Computed values

a-SiO₂ with an OH site density of 4.1 sites/nm², reaction [C4H10O3P]* + Mo(PhEt)2 → [C4H10O3P]Mo(PhEt)* + PhEt (Mo(PhEt)2 = bis(ethylbenzene)molybdenum) at a full inhibitor layer of butylphosphonic acid (bound by BuPO3H2 + OH* → PC4H10O3* + H2O; 3.4 per nm²), less one molecule per cell,, in-plane cell area 1.45 nm², pressure of the gas 10 Pa / transition-state theory on HSE06-D3(BJ)//r2SCAN+rVV10 (remark: not checked against measurements; no saddle was found; one patch of a glass that a learned potential made; the products lie above the transition state; the slab has a lower form; with estimated vibrations) / log10(r_net / s⁻¹) per site at 150 °C, competing reactions neglected: -28.2 / log10(r_net / s⁻¹) per site at 250 °C, competing reactions neglected: -22.5 / log10(r_net / s⁻¹) per site at 350 °C, competing reactions neglected: -18.7
Cu(111) (clean surface), reaction [CH3S]* + HfCl4 → Cl* + [CH3S]HfCl3 at a full inhibitor layer of methanethiol (bound by MeSH → CH3S* + ½ H2; 6.1 per nm²), less one molecule per cell,, in-plane cell area 1.48 nm², pressure of the gas 10 Pa / transition-state theory on optB88-vdW//r2SCAN+rVV10 (remark: not checked against measurements; no saddle was found; the products lie above the transition state; with estimated vibrations) / log10(r_net / s⁻¹) per site at 150 °C, competing reactions neglected: -9.1 / log10(r_net / s⁻¹) per site at 250 °C, competing reactions neglected: -3.8 / log10(r_net / s⁻¹) per site at 350 °C, competing reactions neglected: -0.4
bare Ru(0001), reaction Ru(tmm)(CO)3 → C7H5O3Ru* + H* (by C-H scission; Ru(tmm)(CO)3 = tricarbonyl(trimethylenemethane)ruthenium) at a full inhibitor layer of acetylacetone (enol) (bound by Hacac → C5H7O2* + ½ H2; 2.5 per nm²), less one molecule per cell,, 1.57 nm² cell, gas at 10 Pa / transition-state theory on optB88-vdW//r2SCAN+rVV10 (remark: not checked against measurements; from a constrained structure, not a true saddle; the rate leaves out the wait in a deeper state, so may be far too fast; the top may be a constrained point on the way into the layer; with estimated vibrations) / log10(r_net / s⁻¹) per site at 150 °C, competing reactions neglected: 4.1 / log10(r_net / s⁻¹) per site at 250 °C, competing reactions neglected: 3.7 / log10(r_net / s⁻¹) per site at 350 °C, competing reactions neglected: 3.1
W(110) (clean surface), reaction Mo(NMe2)4 → C8H23MoN4* + H* (by C-H scission; Mo(NMe2)4 = tetrakis(dimethylamido)molybdenum) at a full inhibitor layer of butanethiol (bound by BuSH → C4H9* + S* + ½ H2; 2.7 per nm²), in-plane cell area 1.48 nm², pressure of the gas 10 Pa / transition-state theory on optB88-vdW//r2SCAN+rVV10 (remark: not checked against measurements; assumes that the H is carried off; with estimated vibrations) / log10(r_net / s⁻¹) per site at 150 °C, competing reactions neglected: -5.0 / log10(r_net / s⁻¹) per site at 250 °C, competing reactions neglected: -5.2 / log10(r_net / s⁻¹) per site at 350 °C, competing reactions neglected: -5.4
a-Al₂O₃ with an OH site density of 7.2 sites/nm², reaction O-H* + WOCl4 → O-WOCl3* + HCl, in-plane cell area 1.11 nm², pressure of the gas 10 Pa / transition-state theory on rev-vdW-DF2//r2SCAN+rVV10 (remark: this method missed its lab check on sticking probabilities; a higher saddle may lie on the way; includes a surface proton's move; one patch of a glass that a learned potential made; other bonds change too; the slab has a lower form) / log10(r_net / s⁻¹) per site at 150 °C, competing reactions neglected: 4.1 / log10(r_net / s⁻¹) per site at 250 °C, competing reactions neglected: 4.1 / log10(r_net / s⁻¹) per site at 350 °C, competing reactions neglected: 4.1 / log10(r_net / s⁻¹) per site at 450 °C, competing reactions neglected: 4.0
a-HfO₂ with an OH site density of 6.7 sites/nm², reaction BuSH → SBu* + H* (by S-H scission; BuSH = butanethiol), in-plane cell area 1.19 nm², pressure of the gas 10 Pa / transition-state theory on HSE06-D3(BJ)//r2SCAN+rVV10 (remark: r2SCAN+rVV10 missed its lab check on sticking probabilities; one patch of a glass that a learned potential made; the product can fall back, so it assumes a further step that takes 1 s; the product is barely a minimum; with estimated vibrations) / log10(r_net / s⁻¹) per site at 150 °C, competing reactions neglected: -2.7 / log10(r_net / s⁻¹) per site at 250 °C, competing reactions neglected: -4.5 / log10(r_net / s⁻¹) per site at 350 °C, competing reactions neglected: -6.1 / log10(r_net / s⁻¹) per site at 450 °C, competing reactions neglected: -7.2
H-passivated Si(100)-2×1 with each dimer atom bonded to one H, reaction Si-H* + HfCp(NMe2)3 → Si-Hf(C5H5)(NMe2)2* + HNMe2 (HfCp(NMe2)3 = (cyclopentadienyl)tris(dimethylamido)hafnium), in-plane cell area 1.18 nm², pressure of the gas 10 Pa / transition-state theory on r2SCAN+rVV10 (remark: this method missed its lab check on sticking probabilities) / log10(r_net / s⁻¹) per site at 150 °C, competing reactions neglected: -2.2 / log10(r_net / s⁻¹) per site at 250 °C, competing reactions neglected: -2.2 / log10(r_net / s⁻¹) per site at 350 °C, competing reactions neglected: -2.2 / log10(r_net / s⁻¹) per site at 450 °C, competing reactions neglected: -2.2
bare Mo(110), reaction MoOCl4 → MoOCl3* + Cl* at a full inhibitor layer of ethanol (bound by EtOH → C2H5O* + ½ H2; 5.9 per nm²), 1.54 nm² cell, gas at 10 Pa / transition-state theory on r2SCAN+rVV10 (remark: not checked against measurements; a product has no bond to the surface, and might desorb; an upper limit; the adsorbed precursor is ionized, so this holds only at about one per cell; the inhibitors move aside, over an unknown barrier; with estimated vibrations) / log10(r_net / s⁻¹) per site at 250 °C, competing reactions neglected: 4.2 / log10(r_net / s⁻¹) per site at 400 °C, competing reactions neglected: 4.1 / log10(r_net / s⁻¹) per site at 550 °C, competing reactions neglected: 4.1
amorphous Si3N4 with 4.3 NH2 and 4.3 NH per nm², reaction N-H* + HfCp(NMe2)3 → N-Hf(C5H5)(NMe2)2* + HNMe2 (HfCp(NMe2)3 = (cyclopentadienyl)tris(dimethylamido)hafnium) at a full inhibitor layer of benzotriazole (bound by benzotriazole + NH2* → C6H4N3* + NH3; 3.4 per nm²), less one molecule per cell,, 1.16 nm² cell, gas at 10 Pa / transition-state theory on r2SCAN+rVV10 (remark: not checked against measurements; its edge-sharing tetrahedra may be unusually reactive; one patch of a glass that a learned potential made; the slab has a lower form; with estimated vibrations) / log10(r_net / s⁻¹) per site at 150 °C, competing reactions neglected: -15.9 / log10(r_net / s⁻¹) per site at 250 °C, competing reactions neglected: -14.1 / log10(r_net / s⁻¹) per site at 350 °C, competing reactions neglected: -12.8